compound	symmetry	functional	result	observed
cubic CsKCoF6	F-43m	r²SCAN	density 3.62 g/cm^3; E_compound − E_competing phases 25 meV per atom; cohesion energy 3.83 eV/atom	-
tetragonal KCaBi	P4/nmm	r2SCAN+rVV10	density 3.99 g/cm^3; E_compound − E_competing phases 9 meV per atom; cohesion energy 2.76 eV/atom	-
OsGe2	P4/mmm	r²SCAN	density 11.33 g/cm^3; cohesion energy 5.17 eV/atom; DOS(EF) 0.14 per eV per atom	OsGe2 (monoclinic, C2/m): density = 11.1 g/cm³ (pycnometric)
LiLaTiO4	P4/nmm	r²SCAN	density 4.98 g/cm^3; E_compound − E_competing phases 23 meV per atom; cohesion energy 6.39 eV/atom	-